{"formula": "KAs4O6Br", "sg": "P6/mmm", "xc": "r2SCAN+rVV10", "vibrational free energy (50 K) [meV/atom]": 58, "vibrational free energy (100 K) [meV/atom]": 54, "vibrational free energy (200 K) [meV/atom]": 38, "vibrational free energy (298 K) [meV/atom]": 15, "vibrational free energy (600 K) [meV/atom]": -96, "vibrational free energy (1000 K) [meV/atom]": -297}
{"formula": "SrLa₂SnN₄", "sg": "Cmcm", "xc": "r2SCAN", "remark": "has imaginary modes; without LO-TO splitting", "highest zone-center phonon frequency [cm-1]": 701}